Computed values

one adsorbed Mo atom on the bare (100) surface of MgO; transition-state theory on HSE06//r2SCAN+rVV10 with r2SCAN+rVV10's prefactor (remark: the same calculation in r2SCAN+rVV10 missed its lab check on barriers); rate per path of hopping in the easiest direction (25 °C) 3e+09 s⁻¹; rate per path of hopping in the easiest direction (100 °C) 9.3e+09 s⁻¹; rate per path of hopping in the easiest direction (250 °C) 3.4e+10 s⁻¹
NH2/NH-terminated β-Si3N4(0001) (6.0 NH2 nm⁻², 6.0 NH nm⁻²), band of the bend of NH bonded to Hf and Si (one mode per cell) at the reacting site after the step N-H* + Hf(NEtMe)4 → N-Hf(NEtMe)3* + HNEtMe, cell area 1.5 nm²; rev-vdW-DF2 (remark: such values missed their lab check in r2SCAN+rVV10; the product may have lower forms); harmonic wavenumber 958 cm-1
the reaction CHC* → CH* + C* on Ru(10-15); rev-vdW-DF2 (remark: this method missed its lab check); activation barrier from the adsorbed reactant 1.33 eV
amorphous HfO2 with 6.7 OH per nm², diethyl disulfide adsorbed, 1.19 nm² cell; optB88-vdW//r2SCAN+rVV10 (remark: not checked against measurements; one patch of a glass that a learned potential made); molecular adsorption energy (negative if bound) -1.35 eV
amorphous Ga-Zn oxide (Ga:Zn = 1:2), Zn atom (neighbours O at 1.96, 1.98, 2.00 and 2.21 Å; nearest metal Ga at 2.88 Å; 2.46 Å from the defect) at an O vacancy (charge +1; the missing O was bonded to 2 Ga and 1 Zn; nearest metals Ga at 1.7 Å, Zn at 1.9 Å, Zn at 2.5 Å, Ga at 3.2 Å and Zn at 3.6 Å); r²SCAN (remark: a learned potential made the glass; this form is never the stable one in HSE06); net s spin on the atom (in its PAW sphere) 0.002 electrons; net p spin on the atom (in its PAW sphere) 0.004 electrons; net d spin on the atom (in its PAW sphere) 0.006 electrons
amorphous InGaZnO_x (In/Ga/Zn molar ratio 1/1/2), Ga atom (with a share of the trapped electrons; neighbours O at 1.87, 1.90 and 1.93 Å; nearest metal Zn at 2.53 Å; 1.55 Å from the defect) at an O vacancy (charge 0; the missing O was bonded to 1 Ga and 2 Zn; nearest metals Ga at 1.5 Å, Zn at 1.6 Å, Zn at 1.7 Å, Zn at 3.2 Å and Ga at 3.3 Å); HSE06 ΔSCF on r2SCAN geometries (remark: not checked against measurements; a learned potential made the glass); core-level Ga 2p binding-energy shift (relative to its element's mean in the defect-free film) -0.45 eV
production of NH2⁻ plus MgI by dissociative attachment of a free electron to vapor-phase MgI(NH2); B2GP-PLYP-D3(BJ)//ωB97X-D3(BJ) (remark: not checked against measurements); thermochemical threshold energy at 0 K 2.80 eV
layered hexagonal (held flat) GaN with As on 8.33% of the anion sites, Ga48N44As4 cell at its equilibrium lattice parameters; r2SCAN+rVV10; volume per cation site 24.23 Å³; c/a ratio 1.495
isolated neutral Se–Os diatomic system, lowest electronic state found, head-on collision, vs. center-of-mass energy; scalar-relativistic ωB97M-V (remark: not checked against measurements); distance of closest approach (at 300 eV) 0.916 Å; distance of closest approach (at 1000 eV) 0.679 Å; distance of closest approach (at 3000 eV) 0.503 Å
a 4-layer stack of InSe in AbbA BccB CaaC AbbA stacking, sites lettered from the bottom, anions in capitals, doped by two symmetric gates, carriers at 300 K, atoms held fixed; rev-vdW-DF2 (remark: not checked against measurements); share of the carriers on layer 1 from the bottom with 0.3×10¹³ electrons per cm² 0.21; share of the carriers on layer 2 from the bottom with 0.3×10¹³ electrons per cm² 0.26; share of the carriers on layer 3 from the bottom with 0.3×10¹³ electrons per cm² 0.28; share of the carriers on layer 4 from the bottom with 0.3×10¹³ electrons per cm² 0.25; share of the carriers on layer 1 from the bottom with 1×10¹³ electrons per cm² 0.22; share of the carriers on layer 2 from the bottom with 1×10¹³ electrons per cm² 0.27
NiSi (nickel monosilicide) in Pnma, No. 62, Mo_Ni; LAK + defect scattering theory (remark: not checked against measurements); residual resistivity in the dilute limit (averaged over directions) 23.1 μΩ cm per at.%
Cl loss from gas-phase WCl5(SH)⁺ to give rearranged WCl4(SH)⁺; ωB97M-V//ωB97X-D3(BJ) (remark: not checked against measurements); dissociation energy at 0 K 0.67 eV
gas-phase dissociation CH2C≡CH⁻ → C2H + CH2⁻, parent molecule: propargyl radical; ωB97M-V//ωB97X-D3(BJ) (remark: not checked against measurements); dissociation energy at 0 K 6.71 eV
BH2F* on Rh(211); rev-vdW-DF2 (remark: this method missed its lab check on binding energies; some starts fell apart, so it may be short-lived); harmonic free energy of adsorption at 10 Pa (200 °C) -0.95 eV; harmonic free energy of adsorption at 10 Pa (300 °C) -0.71 eV; harmonic free energy of adsorption at 10 Pa (400 °C) -0.47 eV
amorphous In-Ga-Zn oxide (In:Ga:Zn = 2:1:2), In atom (bonded to 5 O; 3.25 Å from the defect) at interstitial H (charge -1; as a hydroxyl; nearest metals Zn at 2.3 Å, Zn at 2.4 Å, In at 2.5 Å, In at 2.7 Å and In at 3.3 Å); HSE06 on r2SCAN geometries (remark: such values missed their lab check, which had only other elements; a learned potential made the glass; metals trap two of the electrons, and in HSE06 such forms are almost never as stable as charge +1; includes a lasting rearrangement of the glass); quadrupole coupling C_Q of ¹¹⁵In -188 MHz
a parallel bilayer of H-MoTe2 sliding from AbA BcB to AbA CaC stacking, sites lettered from the bottom, anions in capitals; LDA (remark: not checked against measurements); 2D elastic constant C11 of one layer 96.5 N/m; 2D elastic constant C12 of one layer 20.2 N/m
Mo self-diffusion along the Σ7 (321)[-111] symmetric tilt grain boundary in bcc Mo; r²SCAN (remark: this method missed its lab check); formation energy of the Mo vacancy 1.64 eV; formation energy of the Mo self-interstitial 1.72 eV
amorphous Ga2O3, Ga atom (neighbours O at 1.86, 1.92, 1.93 and 2.07 Å; H at 1.62 Å; nearest metal Ga at 2.95 Å; 1.62 Å from the defect) at an O vacancy holding one H (charge +1; as H on metal; the missing O was bonded to 3 Ga; nearest metals Ga at 1.7 Å, Ga at 2.0 Å, Ga at 2.0 Å, Ga at 2.9 Å and Ga at 3.1 Å); HSE06 ΔSCF on r2SCAN geometries (remark: not checked against measurements; a learned potential made the glass; without the cell's charged background, about 0.2 eV higher per unit of positive charge); core-level Ga 2p binding-energy shift (relative to its element's mean in the defect-free film) 0.16 eV
bare, unpassivated (100) TiN, Si atom (bonded to H and 3 Cl, and to N of the surface) of intact adsorbed SiHCl3, at a coverage of 0.86/nm²; r2SCAN on r2SCAN+rVV10 geometries (remark: at best metastable, as a reacted form is lower); Bader charge of Si (ground state) 2.79 e; Bader charge of Si (with the core hole, counting its charge) 1.79 e; adsorbate's gain of Bader electrons with the core hole (which overstates the charge transfer) 1.21
α-germanium telluride, As_Te; HSE06 (remark: this method missed its lab check); highest stable charge 0.00 e; lowest stable charge -1 e
low-density a-InGaZnO4 (ρ = 4.75 g/cm³), Zn atom (bonded to 4 O; 3.72 Å from the defect) at an O vacancy holding two H (charge 0; as two H on metals; the missing O was bonded to 2 In and 1 Zn; nearest metals In at 2.1 Å, In at 2.5 Å, Zn at 2.5 Å, Zn at 2.6 Å and Zn at 3.7 Å); r²SCAN (remark: not checked against measurements; a learned potential made the glass; with the core hole its sign may differ); initial-state Zn 1s binding-energy shift (relative to its element's mean in the defect-free film) -0.28 eV; initial-state Zn 1s binding-energy shift (relative to the same atom without the defect) -0.01 eV
freestanding anatase (I41/amd) TiO2 (112) slab with 6 cation layers, exchange of one O for 2 F on both faces, 1 per face per 29 Å² cell; HSE06 on r2SCAN+rVV10 geometries (remark: not checked against measurements; these methods wrongly put other TiO2 phases below rutile); energy relative to the bulk rutile (P42/mnm) phase and free HF and H2O at 0 K -71.6 meV per cation; energy of the crystal that it was cut from relative to the bulk rutile (P42/mnm) phase -91.7 meV per cation
MoCl3I + Cl⁻ channel of DEA to gaseous MoCl4I; CCSD(T)//ωB97X-D3(BJ) (remark: not checked against measurements; some of this molecule's thresholds have a large triples correction); thermochemical threshold energy at 0 K -1.62 eV
gaseous C2H5I, name: iodoethane; ωB97M-V//ωB97X-D3(BJ) (remark: not checked against measurements); adiabatic electron affinity (the anion is in loosely held pieces) 0.80 eV
gas-phase dissociation SnMe3(CH2Ph)⁻ → SnMe3⁻ + CH2Ph; ωB97M-V//ωB97X-D3(BJ) (remark: not checked against measurements; the ion is at best metastable); dissociation energy at 0 K 0.53 eV
zinc-blende SiGe, H_i–V_Si complex, an ordered alloy, charge -1, spin 1, about C3v symmetry, nucleus: Ge with 4 Si at 2.40 Å, 4.06 Å from the atom with the most spin, mean of 3 alike; DD-PBE0 on HSE06 geometries (remark: the isotropic part lacks core polarization); isotropic ⁷³Ge hyperfine coupling a -3.67 MHz; axial ⁷³Ge hyperfine coupling b (A∥ = a + 2b) -0.74 MHz
diamond cubic silicon, Zn_Si–C_Si complex, charge -2, atom: Zn with 1 C at 2.17 Å and 3 Si at 2.41 to 2.42 Å, part of the defect; HSE06 ΔSCF on r2SCAN geometries (remark: such values missed their lab check, which had only other elements; one k-point can split like atoms by about 0.3 eV); core-level Zn 2p binding-energy shift (relative to Zn on Si's site at charge -2) 0.17 eV
clean Si0.75Ge0.25(001)-2×1, strained to the lattice of Si (−1.0%), reaction AsH3(g) → AsH2* + H* (dissociative adsorption) at the two atoms of one dimer (bare Ge and bare Ge), 2.36 nm² cell; transition-state theory on rev-vdW-DF2//r2SCAN+rVV10 (remark: r2SCAN+rVV10 missed its lab check on barriers; one random arrangement of the alloy; the adsorbed state is at another site); log10 of the rate constant of crossing the barrier in s⁻¹ (from the adsorbed state, 400 °C) 6.6; log10 of the rate constant of crossing the barrier in s⁻¹ (from the adsorbed state, 600 °C) 8.0; log10 of the rate constant of crossing the barrier in s⁻¹ (from the adsorbed state, 800 °C) 8.9; log10 of the rate constant of crossing the barrier in s⁻¹ (from the adsorbed state, 1000 °C) 9.5
a-Ga-Zn-O (cation ratio Ga:Zn = 5:1), Ga atom (bonded to 5 O; to 4 O without the defect; 2.88 Å from the defect) at interstitial H (charge -1; as a hydroxyl; nearest metals Ga at 2.3 Å, Ga at 2.4 Å, Ga at 2.4 Å, Ga at 2.9 Å and Ga at 3.0 Å); LAK on r2SCAN geometries (remark: such values missed their lab check; a learned potential made the glass; metals trap two of the electrons, and in HSE06 such forms are almost never as stable as charge +1); quadrupole coupling C_Q of ⁷¹Ga -8.7 MHz
amorphous InGaZnO_x (In/Ga/Zn molar ratio 4/1/1), O atom (bonded to 2 In and 2 Zn at 2.05 to 2.15 Å), quenched structure 2, no defects; r2SCAN with semicore states (remark: such values missed their lab check; a learned potential made the glass); quadrupole coupling C_Q of ¹⁷O -1.29 MHz
an isolated pair of neutral Li and Kr atoms, lowest electronic state found, positive if the Kr end is positive; scalar-relativistic r2SCAN; dipole moment (0.35 Å apart) 0.58 D; dipole moment (0.4 Å apart) -0.15 D; dipole moment (0.45 Å apart) -0.52 D; dipole moment (0.5 Å apart) -0.35 D; dipole moment (0.6 Å apart) 0.66 D; dipole moment (0.7 Å apart) 1.77 D
As substituting for Si at the coincidence interface of C54 TiSi2(001) with two sheets of graphene, one solute atom per 0.59 nm², matched at 1:4 surface cells, rotated by 0.1°, graphene strained by -2.8% and -3.4%, with a the shortest axis and c the longest; rev-vdW-DF2 (remark: not checked against measurements; an idealized interface, with no sites tried inside the graphene); segregation energy from a substitutional site in bulk TiSi2 (negative if bound) (most stable site) -0.80 eV